monoclinic Cd₃Ga₂GeO₈ (space group Cm) | r2SCAN | conduction-band effective mass 0.22 m0
rhombohedral MgCdZn₂S₄ (magnesium cadmium zinc sulfide) (space group R3m) | PET-OMAD-S (machine-learned potential) | C44 19.81 GPa | Poisson's ratio (Voigt–Reuss–Hill average) 0.341 | longitudinal wave speed cL in a polycrystal 5.000 km s⁻¹ | polycrystalline transverse sound velocity 2.453 km s⁻¹ | Debye characteristic temperature from elastic data 295.6 K